Calculated properties

| Crystal | Symmetry | Case | Functional | Remark | Result |
|---|---|---|---|---|---|
| Si | Fd-3m, No. 227 | pulled along [111] under a steady isostatic pressure of 8 GPa, otherwise free to deform, stress and strain zeroed after pressurization | DFT-PBEsol | - | true stress σ at a tensile strain of 1% 1.92 GPa; true stress σ at a tensile strain of 2.5% 4.77 GPa; true stress σ at a tensile strain of 5% 9.46 GPa; true stress σ at a tensile strain of 7.5% 13.8 GPa; true stress σ at a tensile strain of 10% 17.9 GPa; true stress σ at a tensile strain of 12.5% 21.5 GPa |
| 8-cation-layer free-standing (100) slab of NaCl-type MgO (Fm-3m) | - | adsorbate-free | LDA on r2SCAN+rVV10 geometries | not checked against measurements | surface energy per unit area (mean of both faces) 1.19 J/m^2; energy relative to the bulk rock salt (Fm-3m) phase 163.2 meV per cation; magnitude of the vacuum-level offset between the two faces 0.00 eV |
| outward H diffusion at Ru(0001) | - | 1.7 at./nm² of H, subsurface-to-surface migration between the most stable sites, starting depth up to 2.15 Å, not corrected for tunneling | rev-vdW-DF2 + harmonic transition-state theory | almost no barrier, so only a formal rate | log₁₀(k/s⁻¹) at 200 °C 12.8; log₁₀(k/s⁻¹) at 300 °C 12.9; log₁₀(k/s⁻¹) at 400 °C 12.9 |
| clean (110) surface of molybdenum | - | reaction [C6H17N2Si]* + Mo(MeCp)(CO)2(NO) → [C6H17N2Si]Mo(MeCp)(CO)(NO)* + CO (Mo(MeCp)(CO)2(NO) = dicarbonyl(methylcyclopentadienyl)(nitrosyl)molybdenum) at a full inhibitor layer of bis(dimethylamino)dimethylsilane (bound by SiMe2(NMe2)2 → SiC6H17N2* + ½ H2; 2.0 per nm²), supercell area of 1.54 nm² | r2SCAN+rVV10 | not checked against measurements; the separated products may be too high | reaction energy from the separated reactants to the separated products 1.14 eV |